ZrMnZn$_{11}$ (#12); r2SCAN meta-GGA; ω$_p$: 2.85 eV; root-mean-square Fermi velocity: 4.37 ×10⁵ m/s; ρ·λ: 28.5 ×10⁻¹⁶ Ω m²; minimum plasma energy ħω_p: 2.26 eV; Drude plasma energy (maximum over directions): 3.64 eV; figure of merit ρλ along the optimal transport axis: 18.8 ×10⁻¹⁶ Ω m²
NaFe$_2$F$_6$ (#102); HSE06 hybrid DFT; calculated band gap: 1.61 eV
La$_2$Ag$_4$InSn$_3$ (#115); r2SCAN meta-GGA; bulk modulus B: 73 GPa
Zr9Re4P (P63/mmc); r2SCAN meta-GGA; 4d-projected electron count per Zr site in the occupied bands: 3.0; centre of gravity of the occupied Zr 4d states with respect to the Fermi energy: -1.87 eV; 5d-projected electron count per Re site in the occupied bands: 5.9; centre of gravity of the occupied Re 5d states with respect to the Fermi energy: -2.72 eV; 3p-projected electron count per P site in the occupied bands: 3.8; centre of gravity of the occupied P 3p states with respect to the Fermi energy: -4.25 eV
Mg$_2$ZnSnF$_8$ (#65); r2SCAN shifted to the HSE06 gap; direct optical absorption onset E$_{onset}$ at 1 μm⁻¹: 5.06 eV; calculated excess of the optical onset over the energy gap: 0.26 eV; direct optical absorption onset E$_{onset}$ at 10 μm⁻¹: 5.19 eV; α$_{dir}$(589 nm): 0.00 per μm; theoretical maximum power conversion efficiency of a 0.5 μm thick solar cell from direct absorption: 0.0 %
Na$_2$LiPaS$_4$ (#10); r2SCAN meta-GGA; average net Bader charge per Na atom: 0.86 e; average net Bader charge per Li atom: 0.91 e; average net Bader charge per Pa atom: 2.35 e; average net Bader charge per S atom: -1.25 e
MgTa$_4$Se$_8$ (#194); r2SCAN meta-GGA; first-neighbor distance r(Ta–Se): 2.56 Å; first-neighbor distance r(Mg–Se): 2.69 Å
C$_{16}$H$_{12}$N$_2$O$_2$ (#2); r2SCAN+rVV10; calculated band gap: 2.81 eV
Ba$_2$Au$_3$Sn$_4$As (#115); r2SCAN meta-GGA; bulk modulus B: 62 GPa
C$_{15}$H$_{15}$FN$_2$OS (#9); r2SCAN+rVV10; E$_f$: -0.17 eV per atom
Ca2Au4ZnSi3 (P-4m2); r2SCAN meta-GGA; E$_f$: -0.52 eV per atom
Ca$_2$RhAu$_3$Ge$_4$ (#115); r2SCAN meta-GGA; first-neighbor distance r(Au–Ge): 2.49 Å; first-neighbor distance r(Rh–Ge): 2.53 Å; first-neighbor distance r(Ca–Au): 3.25 Å
Rb$_3$Os$_2$Br$_9$ (#194); r2SCAN+rVV10; m$_e$* (∥ ab): 2.3 m_0; c-axis electron effective mass: 23 m_0
Li2GaAlS4 (I-4); r2SCAN meta-GGA; DOS effective mass m$_d$* of the conduction band: 0.51 m_0; conduction-band effective DOS at room temperature: 9.1e+18 per cm³; energy distance from the lowest conduction band to the next: 0.11 eV; hole effective mass: 1.2 m_0; hole DOS mass m$_{dh}$: 1.3 m_0; valence-band effective DOS at room temperature: 3.8e+19 per cm³
YCo$_4$B$_4$ (#137); r2SCAN meta-GGA; maximum spin moment within an atomic sphere: 0.79 Bohr magnetons; energy of the lowest competing magnetic order relative to the lowest altermagnetic order: -32 meV per magnetic atom
ScMg15 (P-6m2); r2SCAN meta-GGA; spectral reflectance R(λ) at 450 nm: 83 %; spectral reflectance R(λ) at 550 nm: 82 %; spectral reflectance R(λ) at 633 nm: 82 %; spectral reflectance R(λ) at 650 nm: 83 %